[r²SCAN+rVV10] GeLa₄SeTe₂ (P2/m, no. 10): nearest neighbours (La–Ge) = 3.03 Å, nearest neighbours (La–Se) = 3.08 Å, nearest neighbours (La–Te) = 3.24 Å